Compound	Case	Functional	Remark	Shortest distance from the molecule's Cl to the surface's Co [Å]	Shortest distance from the molecule's Mo to the surface's O [Å]	Height of the precursor's Mo above the undisturbed layer's top heavy atom [Å]	Net Bader charge of the adsorbed molecule [e]
(0001) surface of wurtzite CoO bearing 5.7 bridging OH groups per square nanometre, representing cobalt native oxide	MoCl5 adsorbed on a full inhibitor layer of acetylacetone (enol) (bound by Hacac + OH* → C5H7O2* + H2O; 2.8 per nm²), less one molecule per cell,, supercell area of 1.40 nm²	r2SCAN+rVV10	a surface atom is drawn up, over an unknown barrier	2.30	1.67	-0.2	-0.81